Computed values

HSE06 on r²SCAN geometries run on amorphous InGaZnO4 of low density (5.24 g/cm³), O atom (bonded to 1 Ga and 2 Zn; 2.81 Å from the defect) at interstitial H (charge -1; as H on metal; nearest metals Zn at 1.6 Å, Zn at 1.8 Å, Zn at 3.3 Å, Ga at 3.4 Å and Ga at 3.7 Å) (remark: such values missed their lab check; a learned potential made the glass; usually not the lowest form at this charge; the sign means little, as η is near 1) finished: C_Q (e²qQ/h) of ¹⁷O = 4.44 MHz